short-circuited Ru(0001)/Hf0.5Zr0.5O2(111)/Ru(0001) capacitor with a polar Pca2_1 film, 6 cation planes thick, ordered alloy, hcp Ru strained to fit the film, abrupt single-domain model, polarization counted from cubic fluorite, with 1 O removed for each outermost cation at its top interface, at the bottom electrode by PBEsol with a finer k-mesh on r²SCAN+rVV10 geometries (remark: the same calculation in r2SCAN+rVV10 missed its lab check; includes any change in the interface's bonding) => change in the electron barrier on polarization switching (pointing away from the electrode minus toward it) -0.23 eV
atomic Mo adlayer on Si-terminated hexagonal MoSi2(10-11), surface cell area 1.07 nm² by RPBE//rev-vdW-DF2 (remark: not checked against measurements; the surface itself rearranges; at best metastable in rev-vdW-DF2; lies above a mixture of thinner and denser layers in rev-vdW-DF2; may be far too high, as forms that rebuild the surface were set aside) => mean formation energy per adsorbate (11.2 per nm², against Mo(s)) 0.69 eV, mean formation energy per adsorbate (13.1 per nm², against Mo(s)) 0.65 eV
wurtzite ZnO with Mg on 33.3% of the cation sites, (0001) film at +3% biaxial strain, one quasi-random Zn32Mg16O48 cell by r²SCAN+rVV10 => mean Bader charge of Zn 1.28 e, mean Bader charge of Mg 1.74 e, mean Bader charge of O -1.43 e
unsupported 6-cation-layer ZrO2 (110) slab cleaved from the tetragonal P42/nmc phase, Miller indices referred to a 3.6 × 3.6 × 5.2 Å cell, 1 NH3 adsorbed per 26 Å² surface cell on each side by r²SCAN on r²SCAN+rVV10 geometries (remark: not checked against measurements) => energy of the crystal that it was cut from relative to the bulk monoclinic (P21/c) phase 79.8 meV per cation
stack of α-In2Se3-type Ga2Se3 (fourfold side down), α-In2Se3-type Ga2Se3 (fourfold side up) and α-In2Se3-type Ga2Se3 (fourfold side down) (bottom to top) in AbBcA BaCcB CaAbC stacking, stacking sequence read from the bottom up, capital letters denote anions by rev-vdW-DF2 with spin-orbit coupling (remark: not checked against measurements) => mean electrostatic potential at layer 2's atoms minus layer 1's (from the bottom) 55.2 mV, mean electrostatic potential at layer 3's atoms minus layer 2's (from the bottom) -34.2 mV
a-Si3N4 with an areal density of 4.3 per nm² for NH2 and 4.3 per nm² for NH, reaction [C5H7O2]* + Mo(C6H6)2 → [C5H7O2]Mo(C6H6)* + C6H6 at a full inhibitor layer of acetylacetone (enol) (bound by Hacac + NH2* → C5H7O2* + NH3; 3.4 per nm²), cell footprint 1.16 nm², gas pressure set to 10 Pa by transition-state theory on r²SCAN+rVV10 (remark: not checked against measurements; a structure isn't fully relaxed; from a constrained structure, not a true saddle; its edge-sharing tetrahedra may be unusually reactive; one patch of a glass that a learned potential made; the slab has a lower form; the top may be a constrained point on the way into the layer; with estimated vibrations) => log10 of the net rate per site in s⁻¹, ignoring competing reactions (150 °C) -14.1, log10 of the net rate per site in s⁻¹, ignoring competing reactions (250 °C) -11.5, log10 of the net rate per site in s⁻¹, ignoring competing reactions (350 °C) -9.7
CH3NCH2 adsorbed on the NiSi (010) facet terminated by nickel and silicon (b axis shortest, c axis longest) by optB88-vdW//rev-vdW-DF2 (remark: the same calculation in rev-vdW-DF2 missed its lab check on binding energies) => harmonic free energy of adsorption at 10 Pa (200 °C) -1.02 eV, harmonic free energy of adsorption at 10 Pa (300 °C) -0.74 eV, harmonic free energy of adsorption at 10 Pa (400 °C) -0.46 eV
a-InGaO (In:Ga = 3:1), Ga atom (with a share of the trapped electrons; neighbours O at 1.85, 1.89 and 1.90 Å; nearest metal In at 2.50 Å; 2.46 Å from the defect) at interstitial H (charge -1; as a hydroxyl; nearest metals Ga at 2.5 Å, Ga at 2.5 Å, In at 2.5 Å, In at 2.6 Å and In at 2.7 Å) by r2SCAN (remark: a learned potential made the glass; metals trap two of the electrons, and in HSE06 such forms are almost never as stable as charge +1) => gain of s electrons in the atom's sphere (relative to the same atom without the defect) 0.11
alpha-quartz SiO2, interstitial Fe, lowest-energy configuration for each charge state by r2SCAN (remark: not checked against measurements) => relaxation volume (charge +1, Fermi level at the valence band top) 11.7 Å³, relaxation volume (charge +1, Fermi level at the conduction band bottom) 26.7 Å³
the gas-phase ion-pair formation e⁻ + GaClBr2 → GaClBr⁺ + Br⁻ + e⁻ by ωB97M-V//ωB97X-D3(BJ) (remark: not checked against measurements) => thermochemical threshold energy at 0 K 8.16 eV
non-crystalline In2O3, In atom (bonded to 5 O and 1 H; to 6 O without the defect; 2.25 Å from the defect) at an O vacancy holding two H (charge +2; as one H on metal and a hydroxyl; the missing O was bonded to 4 In; nearest metals In at 2.0 Å, In at 2.3 Å, In at 2.4 Å, In at 3.0 Å and In at 3.7 Å) by LAK on r²SCAN geometries (remark: such values missed their lab check, which had only other elements; a learned potential made the glass; the sign means little, as η is near 1) => quadrupole coupling C_Q of ¹¹⁵In -256 MHz
gaseous MoS2, name: molybdenum disulfide by ωB97M-V//ωB97X-D3(BJ) => Mo 4d share of the extra electron's orbital in the relaxed anion 37 %, Mo 5s share of the extra electron's orbital in the relaxed anion 32 %, S 3p share of the extra electron's orbital in the relaxed anion 25 %, share of the extra electron's orbital in the relaxed anion that lies outside the free atoms' occupied shells 7 %, root-mean-square radius of the extra electron's orbital in the relaxed anion 1.9 Å
adsorbate-free NiO(100), reaction Ni* + SiF4(g) → [1 Si in Ni's place, with 2 F adsorbed]* + NiF2(g) at a top Ni atom (originally bonded to 5 O), 1.38 nm² surface cell by RPBE//r²SCAN+rVV10 (remark: not checked against measurements) => reaction energy of the conversion 2.57 eV
gaseous Zn(C2H5)F by ωB97X-D3(BJ) => dipole moment 2.90 D
isolated Rh atom on free-standing monolayer h-BN with a 55-77 Stone-Wales defect, relaxed adsorption geometry, approach from above, periodic sheet of 72 atoms by r²SCAN+rVV10 (remark: the atom heals the defect) => highest filled level relative to the vacuum (on the atom's side) -4.61 eV, lowest empty level relative to the vacuum (on the atom's side) -3.24 eV
non-crystalline InGaZnO4, Zn atom (neighbours O at 1.97, 2.00, 2.05 and 2.11 Å; nearest metal In at 2.98 Å; 1.86 Å from the defect) at an O vacancy (charge +2; the missing O was bonded to 1 In, 1 Ga and 2 Zn; nearest metals Zn at 1.9 Å, Ga at 2.4 Å, Zn at 2.5 Å, In at 2.6 Å and Ga at 3.4 Å) by r2SCAN (remark: such values missed their lab check; a learned potential made the glass; includes a lasting rearrangement of the glass) => quadrupole coupling C_Q of ⁶⁷Zn -13.0 MHz, field-gradient asymmetry η 0.43
Cl2 adsorbed on bare Ti(0001), coverage 0.84 per nm², reacted: split into 2 × Cl (on Ti), 1 Cl-Cl bond opened by RPBE (remark: the slab's magnetism is unchecked) => shortest bond from adsorbate Cl to surface Ti 2.49 Å
Ti at the Mo(110)/TiN(111) coincidence interface with N-terminated TiN, optimal segregation site, A = 0.98 nm² per solute, coincidence lattice of 14:13 surface meshes, azimuthal rotation 0.8°, TiN strained by 0.2% and -2.7% by r2SCAN (remark: an idealized interface, with no sites tried inside the TiN) => shortest Ti-N distance from the solute 2.03 Å, shortest Ti-Mo distance from the solute 2.71 Å, Bader charge of the Ti solute 1.53 e, Voronoi volume of the Ti solute 13.2 Å³
4H-SiC, Cd dopant on a C site, lattice site of multiplicity 2 and Wyckoff letter b, bonded to 4 Si, bond lengths averaging 1.88 Å by r²SCAN with HSE06 band edges (remark: a further charge may be stable) => highest stable charge 4 e, lowest stable charge -1 e
gas-phase reaction MoO2Br2 + Si(OH)(CH3)(OSiH3)2 → MoO2(OSi(CH3)(OSiH3)2)Br + HBr, second reactant: a molecular model of a silanol beside a methyl; surface modeled: a low-k organosilicate by r²SCAN-D4//ωB97X-D3(BJ) (remark: not checked against measurements) => reaction enthalpy at 298 K -1.2 kJ/mol
clean Si(001)-2x1, reaction AsH2C(CH3)3(g) → AsHC(CH3)3* + H* (dissociative adsorption; AsHC(CH3)3 goes to the Si atom and H to the Ge atom) at the two atoms of one dimer (bare Si and bare Ge), 2.36 nm² surface cell by r²SCAN+rVV10 (remark: not checked against measurements) => adsorption energy before reaction (negative if bound) -1.57 eV, reaction energy (from the separated reactants to the product) -2.18 eV
amorphous WO3 slab with a surface OH density of 4.1 per nm², modeling the native oxide on tungsten, reaction O-[C3H9Si]* + MoCl5 → O-MoCl4* + [C3H9Si]Cl at a full inhibitor layer of (dimethylamino)trimethylsilane (bound by SiMe3(NMe2) + H* → SiC3H9* + C2H7N; 2.7 per nm²), less one molecule per cell,, 1.46 nm² supercell by r²SCAN+rVV10 (remark: an unconfirmed saddle; one patch of a glass that a learned potential made) => Bader charge of the reacting O atom at the transition state -1.14 e, Bader charge of the reacting Si atom at the transition state 2.87 e, Bader charge of the reacting Mo atom at the transition state 2.24 e, Bader charge of the reacting Cl atom at the transition state -0.55 e
(Ga, Ta) co-doped rutile TiO2 with 1 Ga and 1 Ta on Ti sites in 8 formula units, most stable configuration found, fully relaxed cell, monoclinic Cm, parent rutile axes with a ≤ b, monodomain, constant strain, T = 0 K by r²SCAN+rVV10 with PBEsol's Born charges and ε∞ (remark: this method missed its lab check; seems to include a switch that may be irreversible; the cell is polar, so this may be a frozen ferroelectric's response; undoped rutile TiO2 comes out much too soft) => permittivity between fields of ±1 MV/cm (along b) 178, polarization induced by 1 MV/cm (along b, in the stiffer sense) 11.88 μC/cm², energy density stored at 1 MV/cm (along b, in the stiffer sense) 5.73 J/cm³, polarization induced by 1 MV/cm (along b, in the softer sense) 19.48 μC/cm², energy density stored at 1 MV/cm (along b, in the softer sense) 6.30 J/cm³
GaN, H–Al complex (H_i–Al_Ga), charge +1, atom: N with 1 H at 1.01 Å, 1 Al at 1.90 Å and 2 Ga at 1.96 to 1.97 Å, 1.0 Å from the defect by HSE06 ΔSCF on r²SCAN geometries (remark: such values missed their lab check) => core-level N 1s binding-energy shift (relative to the perfect crystal) 1.29 eV
Al2O3/GaN(0001), O atom (bonded to 1 H at 0.97 Å and 2 Al at 1.85 to 2.05 Å; bonded to the added H; 3.9 Å into the amorphous Al2O3 from the interface at the N face (000-1) of GaN) at interstitial H (charge +1; 3.5 Å into the amorphous Al2O3 from the interface at the N face (000-1) of GaN) in a stack by HSE06 ΔSCF (remark: atoms' shifts narrowly missed their lab check; one small model of the interface; the glass has partly ordered; includes a wider rearrangement of the stack) => core-level O 1s binding-energy shift (relative to the same atom without the defect) 1.75 eV
PbHfO3 in its perovskite form, R3c, stress-free, axes apc ≤ bpc ≤ cpc by r²SCAN+rVV10 (remark: this method missed its lab check; the cell is polar, so this may be a frozen ferroelectric's response) => soft-mode frequency along a 51 cm-1, soft-mode frequency along b 51 cm-1, soft-mode frequency along c 51 cm-1, soft-mode share of the ionic permittivity along a 0.11, soft-mode share of the ionic permittivity along b 0.11, soft-mode share of the ionic permittivity along c 0.43
amorphous Si2N2O surface (NH2: 1.7 nm⁻², OH: 3.4 nm⁻², NH: 3.4 nm⁻²) with adsorbed Mo(C6H6)2, molecularly adsorbed at 0.85 per nm² by r²SCAN+rVV10 (remark: not checked against measurements; one small patch, and a learned potential made the glass; the surface is metastable, as it has a lower form) => adsorption energy (negative if bound) -0.83 eV
free pair of neutral selenium and cadmium atoms, vs. Ecm, classical scattering on the repulsive part of V(r), lowest state found by scalar-relativistic MP2 (remark: not checked against measurements) => momentum-transfer cross section (at 100 eV) 4.54 Å², momentum-transfer cross section (at 300 eV) 2.96 Å²
the aqueous cleavage of the Ge-Si bond of Ge(OSiH3)(SiH3)2-SiH3 (a cluster model of SiGe under its native oxide) by HF, 3 further explicit waters, etchant at 1 mol/L, direct path with no adduct by ωB97M-V/SMD//B3LYP-D4 (remark: this method missed its lab check; ωB97M-V's barriers for Ge and SiGe are far above those from measured etch rates) => Gibbs energy barrier at 25 °C (largest rise from the reactants or any minimum reached first) 153.5 kJ/mol, log10 of the Eyring rate per bond in s⁻¹ (25 °C, 1 mol/L of etchant) -14.1, log10 of the second-order Eyring rate constant per bond in L mol⁻¹ s⁻¹ (25 °C, dilute limit) -14.1
wurtzite AlN with Ca on 8.33% of the cation sites and Si on 8.33% of the cation sites, (0001) film at 0% biaxial strain, one quasi-random Al40Ca4Si4N48 cell, uniform polarization reversal through the layered hexagonal structure by LDA (remark: not checked against measurements) => switching barrier 426.0 meV per formula unit, energy of the reversed state relative to the start, with the dopants left in place 1.9 meV per formula unit, spontaneous polarization (half the charge switched along c) 133.8 μC/cm²
the gas-phase dissociative electron attachment e⁻ + Si(CF3)Cl3 → SiCl3 + CF3⁻ by B2GP-PLYP-D3(BJ)//ωB97X-D3(BJ) (remark: not checked against measurements) => thermochemical threshold energy at 0 K 1.87 eV
Ba3Ge5 (space group Cmcm), r2SCAN structure, axes b < a < c by r²SCAN + Boltzmann transport with a constant mean free path (remark: this method missed its lab check; the bands' parts of the mean Hall coefficient nearly cancel, so unequal scattering could change even its sign) => apparent carrier density from the size of the mean Hall coefficient at 295 K 2.78 ×10²² cm⁻³, Hall mobility at 295 K per nm of mean free path 0.613 cm²/(V s)